Ni5 Ru1 Sc6 in Cmmm; r2SCAN; E_form: -0.50 eV per atom
Rb3SmCl6 in P21/c; r²SCAN+rVV10; E_form: -2.49 eV per atom
Ru4 Si14 Y5 in P21/c; r2SCAN; E_form: -0.72 eV per atom
Ge2 La1 Mg4 in P42/mnm; r2SCAN; E_form: -0.45 eV per atom
Ag4 Au5 In1 in P4/mmm; r2SCAN; E_form: -0.07 eV per atom
Co2 Mg1 Y5 in Immm; r2SCAN; E_form: 0.06 eV per atom
Ba2 Bi1 O5 Rb1 in Immm; r2SCAN; E_form: -2.06 eV per atom
H6 Na2 O6 Ti1 in R-3; r²SCAN+rVV10; E_form: -1.71 eV per atom
Cr6 P4 Ti1 in P-6m2; r2SCAN; E_form: -0.53 eV per atom
C14H13N3O2 in P-1; r²SCAN+rVV10; E_form: -0.11 eV per atom
Cl12 Cu6 K1 in R-3; r²SCAN+U+rVV10; E_form: -0.89 eV per atom
Ce6 In5 Pd12 in P63/mcm; r2SCAN; E_form: -0.80 eV per atom
Pa1 Rb3 S6 Sc2 in C2/m; r²SCAN+rVV10; E_form: -1.91 eV per atom
anhydrous carnotite (KUVO6); r2SCAN; E_form: -2.91 eV per atom
MgRu6Si5 in Immm; r2SCAN; E_form: -0.63 eV per atom
Mg30 O32 Sr1 Zn1 in P4/mmm; r2SCAN; E_form: -2.89 eV per atom